(101) face of alpha-cristobalite SiO2 carrying 4.9 hydroxyls per square nanometre as single silanols, surface O atom (bonded to H and Si, and to Zr of the adsorbate; donating an H bond to O; level with the adsorbate-free surface's top heavy atom) beside the adsorbed product of the step O-SiMe3* + ZrCl4 → O-ZrCl3* + SiMe3Cl (earlier: SiMe3(NMe2) binds at O-H and loses NMe2 as HNMe2), at a coverage of 0.61/nm² by HSE06 ΔSCF on r²SCAN+rVV10 geometries (remark: its lab check passed, but had no case like this; the product may have lower forms) -> BE(O 1s) relative to E_vac of the surface prior to adsorption (single-line experimental calibration) 539.29 eV, XPS chemical shift of O 1s from the substrate component 1.34 eV